At the PBEsol+D3 level, In₂AlN₃ (space group P3m1) shows a direction-averaged hole mass mh (harmonic mean) of 0.244 m_e.
At the DFT-PBEsol level, LuScSi₂O₇ (space group C2) shows a direction-averaged hole mass mh (harmonic mean) of 2.622 m_e, a polycrystalline shear modulus in the Voigt-Reuss-Hill approximation of 69.69 GPa and a Young's modulus (Voigt–Reuss–Hill average) of 182.6 GPa.
At the rev-vdW-DF2 level, Sn₂ZrS₅Se (space group P3m1) shows a direction-averaged hole mass mh (harmonic mean) of 0.587 m_e.
According to revPBE, Pb₃Ti₂ZrO₉ (space group P4/mmm) has a direction-averaged hole mass mh (harmonic mean) of 1.664 m_e.
According to DFT (r2SCAN), Mg4ZnCdO6 (space group Pm) (-1% biaxial strain in the (001) plane) (remark: doubtful) has a direction-averaged hole mass mh (harmonic mean) of 1.529 m_e.
At the DFT (r2SCAN) level, Sc₂AsPO₈ (space group I4̄m2) (-0.75% biaxial strain in the (001) plane) shows a direction-averaged hole mass mh (harmonic mean) of 2.829 m_e, a strain-induced change in total energy of 1.315 meV atom⁻¹ and an average in-plane stress (tensile positive) of -2.094 GPa.
According to DFT-PBE, In₃Ga₂AlN₆ (space group P3m1) has a direction-averaged hole mass mh (harmonic mean) of 0.279 m_e.
According to DFT-PBEsol, GeSi₂O₆ (space group C222) (remark: doubtful) has a direction-averaged hole mass mh (harmonic mean) of 3.024 m_e.
According to PBE+D3, Ge₃Si₃N₈ (space group R3) (-3.6% uniaxial strain along [0001]) (remark: doubtful) has a direction-averaged hole mass mh (harmonic mean) of 1.279 m_e.
At the DFT-PBEsol level, BaCaTiO₄ (space group I4mm) shows a direction-averaged hole mass mh (harmonic mean) of 1.329 m_e.
At the DFT-PBE level, Hf₂ZrTiO₈ (space group P2) (+0.8% uniaxial strain along [001]) (remark: doubtful) shows a direction-averaged hole mass mh (harmonic mean) of 3.049 m_e.
At the DFT-PBE level, boron subphosphide (space group R3̄m) (remark: doubtful) shows a direction-averaged hole mass mh (harmonic mean) of 0.715 m_e.
According to DFT (r2SCAN), Cu₂InAlO₄ (space group P3̄m1) (remark: doubtful) has a direction-averaged hole mass mh (harmonic mean) of 3.375 m_e.
At the DFT (r2SCAN) level, ilmenite-type potassium metaantimonate (remark: doubtful) shows a direction-averaged hole mass mh (harmonic mean) of 4.000 m_e.
At the WC level, CaAl₂ZrO₆ (space group R32) (at 3 GPa) shows a direction-averaged hole mass mh (harmonic mean) of 0.966 m_e.
At the DFT-PBE level, GeSiO₄ (space group P2₁) (-1.5% biaxial strain in the (001) plane) (remark: doubtful) shows a direction-averaged hole mass mh (harmonic mean) of 2.829 m_e.